| compound | system | method | remark | abs(E_vac(top face) − E_vac(bottom face)) [eV] |
|---|---|---|---|---|
| unsupported (011) nanosheet comprising 8 cationic layers of orthorhombic Pbcn-Hf0.5Zr0.5O2 | Miller indices referred to a 4.9 × 5.7 × 5.2 Å cell, alternating Hf and Zr planes, 3 H2O adsorbed per 38 Å² cell on each surface | r²SCAN on r²SCAN+rVV10 geometries | not checked against measurements; sensitive to the arrangement of H | 0.25 |